Q: What does r2SCAN give for SrAu2SiSe4 (I222)?
A: The lattice constant a is 6.579 Å, the lattice constant b is 7.744 Å and the lattice constant c is 8.438 Å.

Task: estimate the r2SCAN result for substitutional Pb on the Sc site (Pb_Sc) (site 2 of 2) in orthorhombic Sc3AlN4 (Pmmm, orthorhombic) (1 in 12).
Answer: lattice constant a 3.114 Å, lattice constant b 4.464 Å, lattice constant c 6.236 Å, mean distance from the doped site to its 6 nearest neighbours 2.263 Å and change in volume per atom 1.501 %

Task: estimate the r2SCAN result for substitutional Cu on the Si site (Cu_Si) in C40 CrSi2 (1 in 18).
Answer: lattice constant a 4.399 Å, lattice constant c 6.269 Å, mean distance from the doped site to its 10 nearest neighbours 2.498 Å and change in volume per atom 0.671 %

Task: estimate the r2SCAN result for Na substituting for Rh in NbRh (P4/mmm) (1 in 16).
Answer: lattice constant a 2.869 Å, lattice constant c 3.849 Å, mean distance from the doped site to its 12 nearest neighbours 2.902 Å and change in volume per atom 1.320 %

Q: What does PBEsol give for Ba substituting for Gd (site 2 of 3) in Gd3SbO3 (C2/m) (8.33% Ba) (remark: not the ground state)?
A: The lattice constant a is 13.29 Å, the lattice constant b is 3.817 Å, the lattice constant c is 11.98 Å, the mean distance from the doped site to its 4 nearest neighbours is 2.597 Å and the change in volume per atom is 2.930 %.

Task: estimate the PBEsol result for tetragonal RuCo2Cu (P4/mmm, tetragonal).
Answer: lattice constant a 3.632 Å and lattice constant c 3.516 Å

Task: estimate the r2SCAN result for Pb7S5Se2 (R-3m).
Answer: lattice constant a 4.266 Å and lattice constant c 73.12 Å

Q: What does PBEsol give for P substituting for O in Ba3SnO (Imma) (12.5% P)?
A: The lattice constant a is 7.696 Å, the lattice constant b is 10.93 Å, the lattice constant c is 7.745 Å, the mean distance from the doped site to its 6 nearest neighbours is 2.947 Å and the change in volume per atom is 4.059 %.

Q: What does PBEsol give for tetragonal Ru2Ir9Co (P4/mmm, tetragonal)?
A: The lattice constant a is 3.792 Å and the lattice constant c is 11.38 Å.

Q: What does r2SCAN give for substitutional Mn on the Fe site (Mn_Fe) in tetragonal FeNi2W (P4/mmm, tetragonal) (25% Mn)?
A: The lattice constant a is 3.503 Å, the lattice constant c is 3.758 Å, the mean distance from the doped site to its 12 nearest neighbours is 2.539 Å and the change in volume per atom is 0.278 %.

Q: What does r2SCAN+rVV10 give for W substituting for As (3-fold site) in As2Se3 (C2/m) (1 in 12)?
A: The lattice constant a is 13.58 Å, the lattice constant b is 3.735 Å, the lattice constant c is 9.542 Å, the mean distance from the doped site to its 3 nearest neighbours is 2.536 Å and the change in volume per atom is -0.311 %.

Q: What does r2SCAN give for substitutional Re on the Nb site (Re_Nb) (5-fold site) in gamma-Nb4N3 (1 in 20)?
A: The lattice constant a is 4.383 Å, the lattice constant c is 8.619 Å, the mean distance from the doped site to its 5 nearest neighbours is 2.194 Å and the change in volume per atom is -0.543 %.

Task: estimate the r2SCAN result for substitutional Co on the Ir site (Co_Ir) in tetragonal La2IrPd (P4/mmm, tetragonal) (1 in 8).
Answer: lattice constant a 3.604 Å, lattice constant c 7.322 Å, mean distance from the doped site to its 8 nearest neighbours 3.072 Å and change in volume per atom -0.415 %

Task: estimate the r2SCAN result for substitutional Sn on the W site (Sn_W) (11-fold site) in monoclinic WAl4 (Cm, monoclinic) (1 in 6).
Answer: lattice constant a 5.308 Å, lattice constant b 17.80 Å, lattice constant c 5.252 Å, mean distance from the doped site to its 11 nearest neighbours 2.924 Å and change in volume per atom 2.911 %

Task: estimate the r2SCAN result for substitutional Mg on the Li site (Mg_Li) in rhombohedral LiIrF6 (R-3, rhombohedral) (1 in 4).
Answer: lattice constant a 4.999 Å, lattice constant c 13.65 Å, mean distance from the doped site to its 6 nearest neighbours 1.983 Å and change in volume per atom 0.879 %

Task: estimate the r2SCAN result for Ge substituting for C (next to 6 Hf) in Hf2Nb2WC5 (R3m) (1 in 20).
Answer: lattice constant a 3.224 Å, lattice constant c 39.48 Å, mean distance from the doped site to its 6 nearest neighbours 2.465 Å and change in volume per atom 2.996 %